slab of Ge(110) whose top-layer atoms are each capped with one H, etch step (*Ge)GeH3 → *GeH + GeH2(g) (GeH2 leaving; once the site has reacted with 2 H2), in-plane cell area of 1.36 nm² by r2SCAN+rVV10 (remark: may include the relief of strain in an etched pit) => length of the new Ge-H bond in the product 1.54 Å